cubic HfN (hafnium(III) nitride) in Fm-3m, cubic, Ge interstitial defect; r2SCAN (remark: not checked against measurements; it pushes an atom of N off its site); Ge defect formation energy (reference: elemental bulk Ge): 8.58 eV
single interstitial Ir atom in a-SnO2, charge -1, Fermi level at mid-gap, mean over cells' lowest sites; HSE06 on r²SCAN geometries (remark: not checked against measurements; a learned potential made the glass; charge or spin leaves the guest in some cells; an electronic state is unsure); insertion energy relative to an isolated Ir atom: -3.91 eV
tetragonal Ti2N (dititanium nitride) in P4_2/mnm, tetragonal, Ir interstitial defect; optB86b-vdW on r²SCAN geometries (remark: not checked against measurements; a lower, disordered structure isn't counted); Ir defect formation energy (reference: elemental bulk Ir): 3.80 eV
Au in Fm-3m, Ti on Au's site; PBEsol on r²SCAN geometries (remark: not checked against measurements; a moment differs between the k-meshes); Ti defect formation energy (reference: elemental bulk Ti): -1.35 eV
cubic PtAl2 (platinum dialuminide) in Fm-3m, cubic, V_Al–P complex, P next to 4 Pt and 6 Al, including the vacancy's formation, P taken from PH3 with release of H2, removed Al referred to the pure element; RPBE on rescaled r²SCAN geometries (remark: not checked against measurements); solution energy E_sol excluding zero-point energy: 1.01 eV; ZPE-corrected solution energy (ZPE from r2SCAN): 0.83 eV
tetragonal Ta4N5 in I4/m, tetragonal, Re atom occupying a Ta lattice site; RPBE on r²SCAN geometries (remark: not checked against measurements); heat of solution of rhenium (references: bulk Re and bulk Ta): 3.29 eV
an extra Ni atom in amorphous Al2SiO5, charge +3, Fermi level at mid-gap, mean over cells' lowest sites; PBEsol on r²SCAN geometries (remark: not checked against measurements; a learned potential made the glass); solution energy with respect to elemental bulk Ni: 5.45 eV; insertion energy relative to an isolated Ni atom: -0.01 eV
single interstitial Bi atom in a-Ni50Ta50, relaxed from the largest voids, mean over sites; RPBE on r²SCAN geometries (remark: not checked against measurements; a learned potential made the glass); solution energy with respect to elemental bulk Bi: 2.45 eV; saddle-point solution energy of the lowest-barrier hop vs. bulk Bi: 3.93 eV
hexagonal MoP (molybdenum monophosphide) in P-6m2, hexagonal, V_P–O complex, O next to 3 Mo, including the vacancy's formation, O taken from O2 gas, removed P referred to the pure element; r2SCAN (remark: not checked against measurements); solution energy E_sol excluding zero-point energy: 0.70 eV; E_sol (with ZPE): 0.72 eV
HfB2 in P6/mmm, Si on B's site, rich limits set by the pure elements or spontaneous vacancies, ignoring other compounds; r2SCAN (remark: not checked against measurements; may not be converged with the cell's size); dissolution energy of Si from bulk Si (Hf-rich): 1.21 eV; dissolution energy of Si from bulk Si (B-rich): 2.82 eV
hexagonal Zr (zirconium) in P6_3/mmc, hexagonal, substitutional Be atom; optB86b-vdW on r²SCAN geometries (remark: not checked against measurements); Be defect formation energy (reference: elemental bulk Be): 0.69 eV
cubic HfC (hafnium(IV) carbide) in Fm-3m, cubic, In atom occupying a Hf lattice site; optB86b-vdW on r²SCAN geometries (remark: not checked against measurements); heat of solution of indium (references: bulk In and bulk Hf): 6.35 eV
Mo3Si in Pm-3n, interstitial Pt; optB86b-vdW on r²SCAN geometries (remark: not checked against measurements; a lower, disordered structure isn't counted); Pt defect formation energy (reference: elemental bulk Pt): 5.51 eV
silicon-rich hydrogenated amorphous silicon nitride (SiN:H) with 13% H (modelled as Si52N56H16), one Ar atom, at one cell's lowest site, centred 2.22 Å from the nearest atom of the undisturbed glass, closest contact Ar to H 2.39 Å; PBE0-D3(BJ) on r²SCAN+rVV10 geometries (remark: not checked against measurements; the glass is a bond-switching model); solution energy (relative to the free gas, negative if bound): 0.12 eV
cubic CoSi2 (cobalt disilicide) in Fm-3m, cubic, V_Co–P complex, P next to 8 Si, including the vacancy's formation, P taken from PH3 with release of H2, removed Co referred to the pure element; PBEsol on rescaled r²SCAN geometries (remark: not checked against measurements); solution energy E_sol excluding zero-point energy: 1.51 eV; ZPE-corrected solution energy (ZPE from r2SCAN): 1.32 eV
MoSi2 in I4/mmm, Nb on Si's site, rich limits set by the pure elements or spontaneous vacancies, ignoring other compounds; optB86b-vdW on r²SCAN geometries (remark: not checked against measurements; may not be converged with the cell's size); dissolution energy of Nb from bulk Nb (Mo-rich): 1.69 eV; dissolution energy of Nb from bulk Nb (Si-rich): 2.38 eV
interstitial Bi atom in porous organosilicate glass (SiCOH) with two methyls per three Si atoms, charge 0, mean over cells' lowest sites; HSE06 on r²SCAN geometries (remark: not checked against measurements; the glass is a bond-switching model); insertion energy relative to an isolated Bi atom: 0.01 eV
extra Rh atom in amorphous SiOₓ with x = 1.75, charge +1, Fermi level at mid-gap, mean over cells' lowest sites; r²SCAN+rVV10 on r²SCAN geometries (remark: not checked against measurements; the glass is a bond-switching model); solution energy with respect to elemental bulk Rh: 2.64 eV; insertion energy relative to an isolated Rh atom: -3.15 eV
hexagonal TaN (tantalum(III) nitride) in P-6m2, hexagonal, Bi atom occupying a N lattice site, rich limits set by the pure elements or spontaneous vacancies, ignoring other compounds; PBEsol on r²SCAN geometries (remark: not checked against measurements); dissolution energy of Bi from bulk Bi (Ta-rich): 11.08 eV; dissolution energy of Bi from bulk Bi (N-rich): 13.75 eV
orthorhombic ZrSi2 (zirconium disilicide) in Cmcm, orthorhombic, Fe atom occupying a Si lattice site, the lowest of the inequivalent sites, rich limits set by the pure elements or spontaneous vacancies, ignoring other compounds; RPBE on r²SCAN geometries (remark: not checked against measurements); dissolution energy of Fe from bulk Fe (Zr-rich): 0.08 eV; dissolution energy of Fe from bulk Fe (Si-rich): 0.91 eV
orthorhombic TiSi2 (titanium disilicide) in Cmcm, orthorhombic, Au atom occupying a Si lattice site, the lowest of the inequivalent sites, rich limits set by the pure elements or spontaneous vacancies, ignoring other compounds; RPBE on r²SCAN geometries (remark: not checked against measurements); dissolution energy of Au from bulk Au (Ti-rich): -0.51 eV; dissolution energy of Au from bulk Au (Si-rich): 0.18 eV
single interstitial Pd atom in a-Ni50Zr50, relaxed from the largest voids, mean over sites; PBEsol on r²SCAN geometries (remark: not checked against measurements; a learned potential made the glass); solution energy with respect to elemental bulk Pd: -0.79 eV; saddle-point solution energy of the lowest-barrier hop vs. bulk Pd: 0.16 eV
an extra Co atom in amorphous LaAlO3, charge +1, Fermi level at mid-gap, mean over cells' lowest sites; r2SCAN (remark: not checked against measurements; a learned potential made the glass); solution energy with respect to elemental bulk Co: 1.32 eV; insertion energy relative to an isolated Co atom: -3.31 eV
amorphous GeS2, one triplet O2 molecule, at one cell's lowest site, centred 3.28 Å from the nearest atom of the undisturbed glass, closest contact O to S 3.15 Å; rev-vdW-DF2 on r²SCAN+rVV10 geometries (remark: not checked against measurements; a learned potential made the glass; the search can miss sites where the gas takes an electron or reacts); solution energy (relative to the free gas, negative if bound): -0.23 eV